Simulation summary

tetragonal ordered KNaS0.5Se0.5 (P4mm); B1WC; computed Eg^dir 3.203 eV; median of the optical transition energies 6.701 eV
tetragonal NbZr2LuO8 (I-4); LDA; computed Eg^dir 3.588 eV
tetragonal Bi2LaO4Br (P4/mmm), -1.6% uniaxial strain parallel to [100]; HSE06; computed Eg^dir 2.912 eV
orthorhombic ordered In0.4Ga0.6P0.4As0.6 (Imm2); HSEsol; computed Eg^dir 1.185 eV